Q: What does transition-state theory on HSE06-D3(BJ)//r2SCAN+rVV10 with a ωB97M-V cluster correction give for the etch step (*O)3Si(OH) + HCl(g) → (*O)2SiCl(OH) + *OH (HCl breaking the Si-O back bond) on amorphous SiO2 with 2.1 OSiMe3 and 2.1 OH per nm² (at the Si that starts bonded to O at 1.61, O at 1.61, O at 1.62 and O at 1.65 Å, whose 1.65 Å bond breaks, 1.45 nm² cell) (remark: r2SCAN+rVV10 missed its lab check on barriers; one patch of a glass that a learned potential made; one site of one small amorphous model; the reference surface relaxed to a lower form)?
A: The log10 of the reaction rate per free site in s⁻¹ from the gas phase at 1 Torr and 25 °C is -29.5, the log10 of the reaction rate per free site in s⁻¹ from the gas phase at 1 Torr and 250 °C is -15.9, the log10 of the reaction rate per free site in s⁻¹ from the gas phase at 1 Torr and 600 °C is -8.6, the log10(k/s⁻¹) for barrier crossing from the adsorbed state at 25 °C is -24.2, the log10(k/s⁻¹) for barrier crossing from the adsorbed state at 250 °C is -8.7 and the log10(k/s⁻¹) for barrier crossing from the adsorbed state at 600 °C is -0.5.

Task: estimate the RPBE on r2SCAN geometries result for a Ge substitutional on Al in cubic ruthenium monoaluminide (Pm-3m) (remark: not checked against measurements).
Answer: solution energy of Ge relative to bulk Ge and bulk Al 0.51 eV

Q: What does r2SCAN-D4//ωB97X-D3(BJ) give for the gas-phase dissociative ionization e⁻ + NbO2F → NbO2⁺ + F + 2 e⁻ (remark: not checked against measurements)?
A: The thermochemical onset at 0 K is 13.97 eV.

Task: estimate the LAK on r2SCAN+rVV10 geometries result for hexagonal 2H-MoSe2 (P63/mmc) with Se sites 2.08% occupied by P (6.7×10²⁰ dopants/cm³) (ordered uncharged dopants in a bulk layered crystal, r2SCAN+rVV10-optimized lattice of the undoped material, spin-orbit effects ignored) (remark: not checked against measurements; the sampled k-points may miss some valleys).
Answer: Fermi energy measured down from the top of the valence band in the dopant-free host with as many holes and a uniform neutralizing background 0.293 eV

Q: What does r2SCAN+rVV10 give for tetrakis(dimethylamido)hafnium adsorbed on a full inhibitor layer of butylphosphonic acid (bound by BuPO3H2 + OH* → PC4H10O3* + H2O; 3.3 per nm²), less one molecule per cell, on a-HfO2 with a surface OH coverage of 6.7 per nm² (surface cell area 1.19 nm²) (remark: not checked against measurements; one patch of a glass that a learned potential made)?
A: The adsorption energy of the intact molecule, negative when bound is -1.02 eV.

Task: estimate the ωB97X-D3(BJ) result for gas-phase ligand exchange between MoO2Cl2 and AlH3 to form MoH(O)2Cl and AlH2Cl.
Answer: ΔS_rxn at 298 K and 1 bar 22.4 J/(mol K) and change in zero-point energy on reaction 4.2 kJ/mol

Task: estimate the r2SCAN+rVV10 result for a free-standing (110) film of 5 cation layers cut from rock salt (Fm-3m) MgO (bare) (remark: not checked against measurements).
Answer: mean d(M–O_4c) at the surface 2.06 Å and Bader partial charge averaged over surface oxygen atoms bridging 4 cations -1.64 e

Task: estimate the RPBE//r2SCAN+rVV10 result for the reaction HCl(g) → Cl(surface) + 1/2 H2(g) on TiN(100) slab, initially bare, with Cl surface coverage of 2.8 atoms per square nanometre (0.71 nm² supercell) (remark: not checked against measurements).
Answer: average ΔE of reaction over the coverage range from zero to the present coverage -1.24 eV